Computed values

Within PET-OMat-S (machine-learned potential), In5AlP5Sb in P3m1 (+2% uniaxial strain along [1-100]) is found to have an energy difference ΔE with respect to the unstrained lattice of 2.410 meV/atom and a uniaxial stress σ (positive in tension) of 1.431 GPa.

AgGaS2 in R-3m (+1.5% shear strain between [11-20] and [1-100]) was studied in MACE-MPA-0+D3(BJ) (machine-learned potential), where its energy difference ΔE with respect to the unstrained lattice equals 0.396 meV/atom and its shear stress equals 0.425 GPa.

ordered PtSe0.125S0.875 in P1 (uniaxially strained by +1.6% along [010]) was studied in r²SCAN, where its energy difference ΔE with respect to the unstrained lattice equals 1.902 meV/atom and its uniaxial stress σ (positive in tension) equals 2.217 GPa.

Within CHGNet 0.3.0 (machine-learned potential), TaMoAuAl5 in Pmm2 (+0.5% biaxial strain in the (100) plane) (remark: doubtful: it relaxed to a cell whose proportions differ from the given one's by over 8%) is found to have an energy difference ΔE with respect to the unstrained lattice of 0.116 meV/atom and a half-trace of the in-plane stress tensor (compression negative) of 0.258 GPa.